First-principles data

Formula & Symmetry & Case & Functional & Theoretical energy gap [eV] & measured \\
\hline
NiPtSi₂ & Pmc2₁ & uniaxial strain ∥ [010]: +3.6% & SCAN & 0.00 & - \\
wurtzite SiGe & P63mc & - & r2SCAN & 0.69 & Si0.5Ge0.5 (alloy, amorphous): optical gap 1.43 eV (film, hydrogenated a-Si,Ge:H, about 50 at.% Ge, magnetron sputtered, Tauc plot) \\
spinel cadmium indate & Fd3̄m & - & r2SCAN & 1.58 & - \\
CsLiN₂Sn & P4̄m2 & +1% biaxial (001) strain at constant perpendicular cell length & PBEsol+D3(BJ) & 0.48 & - \\
TaWMoP3 & R3 & - & PBE & 0.00 & - \\
zinc sulphide & F4̄3m & using the ZnSe cell parameters & GW (G0W0@PBEsol) & 2.56 & unstrained ZnS (β, F-43m): band gap 3.6 eV (0 K) \\
AsBaClMg & P4/nmm & - & SCAN & 0.00 & - \\
silver nitrite & Imm2 & uniaxial strain ∥ [100]: -1.2% & HSE06@PBE & 2.72 & - \\
In2SeS & - & sheet, +1% biaxial strain in its plane & r2SCAN & 1.81 & - \\
MoN₆Nb₂Ta₂Zr & P6̄ & using the Ta₂Nb₂VMoN₆ cell parameters & TPSS & 0.00 & - \\
19H-SiC & P3m1 & +3% uniaxial strain along [0001] & HSE06@PBE & 2.79 & unstrained SiC (3C): band gap 2.3 eV (indirect; same value listed for 0 K and room temperature) \\
AlGaInN₃ & Cm & - & LDA & 1.34 & - \\
AlC₂GaW₄ & P6̄m2 & uniaxial strain ∥ [0001]: -0.5% & LDA & 0.00 & - \\
CaO₆SrTi₂ & P4/mmm & using the BaCaTi₂O₆ cell parameters & PBE & 1.80 & - \\
AuLiGa & F-43m & on the lattice of AuZnGa & PBEsol & 0.00 & - \\
BaHf₂O₆Sr & P4/mmm & - & PBEsol & 3.54 & - \\
KNaGa2O4 & P-1 & - & PBEsol & 2.97 & - \\
Ta2O5 & I4/mmm & - & PBE & 1.77 & Ta2O5 (phase not stated): band gap 4.2 eV (300 K) \\
aluminum monoxycarbide & F4̄3m & - & HSEsol & 0.60 & - \\
GeNi₄Pt & P6̄m2 & - & r2SCAN & 0.00 & - \\
GeIr₂Pt₂Si₃ & Pm & uniaxial strain ∥ [100]: +2% & vdW-DF & 0.00 & - \\
BGaNP & P3m1 & pressure: 10 GPa & GW (G0W0@PBE) & 1.59 & - \\
chalcopyrite MgSnAs2 & I-42d & - & PBEsol+D3(BJ) & 0.47 & - \\
smithsonite (zinc carbonate) & R3̄c & (101̄0) in-plane biaxial strain of -2% & HSE06@PBE & 5.71 & - \\